Simulation summary

NiCr2V3(PO4)6 (P1) was studied in r2SCAN+U, where its second-order elastic constant C11 equals 226 GPa, its second-order elastic constant C12 equals 114 GPa, its second-order elastic constant C13 equals 113 GPa, its second-order elastic constant C22 equals 236 GPa, its second-order elastic constant C23 equals 133 GPa and its second-order elastic constant C33 equals 247 GPa.
C2H6N4NaO4P (C2/c) was studied in r2SCAN+rVV10, where its electric field gradient Vzz at Na equals -0.84 ×10²¹ V/m², its Na-site field-gradient asymmetry parameter equals 0.56, its Na quadrupolar coupling magnitude equals 2.10 MHz, its highest pure quadrupole resonance frequency of sodium equals 1.10 MHz, its electric field gradient Vzz at C equals 2.92 ×10²¹ V/m² and its C-site field-gradient asymmetry parameter equals 0.27.
rock-salt MgS (Fm-3m) was studied in r2SCAN meta-GGA, where its S 3p orbital occupancy per atom equals 5.5 and its sulfur 3p band centre (filled states only, valence band top at zero) equals -2.05 eV.
Within r2SCAN+U, KCe(SO4)2·H2O (P21/c) is found to have a modulus of rigidity (G) of 17.2 GPa, a Young's modulus of 44.4 GPa, a Poisson ratio of 0.29, a ρ of 3.29 g/cm³, a K of 30.4 GPa and a Ranganathan–Ostoja-Starzewski anisotropy index of 1.4.
Within r2SCAN meta-GGA, Ag2ZnF8 (P21/c) is found to have a magnetic moment of 0.00 μ_B/atom.
NbFe3Al2 (C2/m) was studied in r2SCAN meta-GGA, where its electric field gradient Vzz at Nb equals 1.01 ×10²¹ V/m², its Nb-site field-gradient asymmetry parameter equals 1, its Nb quadrupolar coupling magnitude equals 7.81 MHz and its highest pure quadrupole resonance frequency of niobium equals 1.19 MHz.
Ba4Pt2Cl (R-3m) was studied in r2SCAN+rVV10, where its bulk resistivity times mean free path along the axis where the product is largest equals 143 ×10⁻¹⁶ Ω m².
Within HSE06 hybrid DFT, Ca2La3YTe6 (C2/m) is found to have a calculated band gap of 0.00 eV.
MgMn3F8 (Pm-3m) was studied in r2SCAN+U, where its mean atoms-in-molecules (AIM) basin volume for Mg equals 4.9 Å3, its mean atoms-in-molecules (AIM) basin volume for Mn equals 9.7 Å3 and its mean atoms-in-molecules (AIM) basin volume for F equals 12.5 Å3.
MgVP2O7 (P21/c) was studied in r2SCAN+U, where its electron effective mass at 7° from the normal to the ab plane equals 0.54 m₀ and its effective mass of electrons in the plane perpendicular to that direction equals 0.51 m₀.
Within r2SCAN meta-GGA, HfPt6Sb (P4/mmm) is found to have a Sb 5p orbital occupancy per atom of 3.2 and an occupied Sb 5p band centre relative to EF of -5.81 eV.
Ca2HfSnN4 (P2/m) was studied in r2SCAN meta-GGA, where its second-order elastic constant C11 equals 310 GPa, its second-order elastic constant C12 equals 99.6 GPa, its second-order elastic constant C13 equals 75.0 GPa, its second-order elastic constant C22 equals 365 GPa, its second-order elastic constant C23 equals 71.6 GPa and its second-order elastic constant C33 equals 337 GPa.
(C2H6OS)(CH2Cl2) (P-1) was studied in r2SCAN+rVV10 shifted to the HSE06 gap, where its direct-transition absorption onset at α = 1 × 10⁴ cm⁻¹ equals 5.60 eV, its calculated blueshift of the absorption onset from the bandgap equals 0.36 eV, its direct-transition absorption onset at α = 10 × 10⁴ cm⁻¹ equals 6.69 eV, its direct absorption coefficient at 589 nm equals 0.00 per μm and its photovoltaic efficiency limit of a 0.5 μm film from direct optical transitions equals 0.0 %.
Y4MnOSe6 (P63mc) was studied in r2SCAN meta-GGA, where its Y 4d orbital occupancy per atom equals 1.4, its yttrium 4d band centre (filled states only, valence band top at zero) equals -2.81 eV, its Mn 3d orbital occupancy per atom equals 5.3, its manganese 3d band centre (filled states only, valence band top at zero) equals -2.91 eV, its O 2p orbital occupancy per atom equals 4.9 and its oxygen 2p band centre (filled states only, valence band top at zero) equals -4.42 eV.
Within r2SCAN meta-GGA, La3Pd (Pnma) is found to have a La–Pd nearest-neighbor distance of 2.98 Å.
PdCrO4 (I41md) was studied in r2SCAN meta-GGA, where its Cr–O nearest-neighbor distance equals 1.90 Å and its Pd–O nearest-neighbor distance equals 1.96 Å.
TlCdVCl6 (C2/c) was studied in r2SCAN+U+rVV10, where its V quadrupolar coupling magnitude equals 8.57 MHz and its highest pure quadrupole resonance frequency of vanadium equals 1.74 MHz.
C2H14Mn2N2O10P2 (P1) was studied in r2SCAN+U+rVV10, where its Curie temperature equals 13 K, its T_MFA equals 36 K, its Curie–Weiss θ equals -46 K and its spin-wave bandwidth equals 4.7 meV.
Zr7P4 (C2/m) was studied in r2SCAN meta-GGA, where its second-order elastic constant C44 equals 97.4 GPa, its second-order elastic constant C55 equals 85.2 GPa, its second-order elastic constant C66 equals 89.8 GPa, its second-order elastic constant C15 equals -1.1 GPa, its second-order elastic constant C25 equals 2.5 GPa and its second-order elastic constant C35 equals 6.3 GPa.
Mg4NiIr (P4/mmm) was studied in r2SCAN meta-GGA, where its density of states at the Fermi energy equals 0.36 per eV per atom.
CoMnS4 (P21/c) was studied in r2SCAN meta-GGA, where its magnetic moment equals 0.00 μ_B/atom.
Ca3YIn4 (P4/mmm) was studied in r2SCAN meta-GGA, where its ε″ (interband, 0.5 eV) equals 36, its ε″ (interband, 0.75 eV) equals 25, its ε″ (interband, 1 eV) equals 21, its ε″ (interband, 1.25 eV) equals 20, its ε″ (interband, 1.5 eV) equals 19 and its ε″ (interband, 2 eV) equals 20.
Within r2SCAN meta-GGA, Ba8AgGa2 (C2/m) is found to have a modulus of rigidity (G) of 8.2 GPa, a Young's modulus of 20.6 GPa, a Poisson ratio of 0.25, a ρ of 4.56 g/cm³, a K of 13.5 GPa and a Ranganathan–Ostoja-Starzewski anisotropy index of 0.59.
Within r2SCAN meta-GGA, ScHf2AgN (P4/mmm) is found to have a N 2p orbital occupancy per atom of 4.1 and an occupied N 2p band centre relative to EF of -5.20 eV.
CaBiTiO5 (P21/c) was studied in r2SCAN meta-GGA, where its DOS at EF with SOC equals 0.15 per eV per atom.
FrGa(SO4)2 (P-3) was studied in r2SCAN meta-GGA, where its volume per atom equals 15.3 Å^3/atom.
Within r2SCAN meta-GGA, V6IrGe (Pm-3) is found to have an unscreened plasma frequency of 2.97 eV, a r.m.s. Fermi speed of 2.10 ×10⁵ m/s and a ρλ of 13.1 ×10⁻¹⁶ Ω m².
Within r2SCAN meta-GGA, V2Pd8Al (C2/m) is found to have a V 3d partial density of states at the Fermi level per eV per V atom of 1.78, a Pd 4d partial density of states at the Fermi level per eV per Pd atom of 0.40 and an Al 3p partial density of states at the Fermi level per eV per Al atom of 0.31.
Within r2SCAN meta-GGA, FeNi5Zn2 (I4/mmm) is found to have an electric field gradient Vzz at Fe of -1.18 ×10²¹ V/m², a Fe-site field-gradient asymmetry parameter of 0.00, an electric field gradient Vzz at Zn of -1.79 ×10²¹ V/m², a Zn-site field-gradient asymmetry parameter of 0.00, a Zn quadrupolar coupling magnitude of 5.29 MHz and a highest pure quadrupole resonance frequency of zinc of 1.59 MHz.
Within r2SCAN+rVV10, C10H13NO5Rh (P-1) is found to have an electron band mass of 7.00 m₀.
Within r2SCAN meta-GGA, Y2Co3Ge (P63/mmc) is found to have a minimum Co–Co interatomic distance of 2.45 Å, a Co–Ge nearest-neighbor distance of 2.65 Å and an Y–Co nearest-neighbor distance of 3.01 Å.
Ni6Rh5Pt (Immm) was studied in r2SCAN meta-GGA, where its volume per atom equals 12.6 Å^3/atom.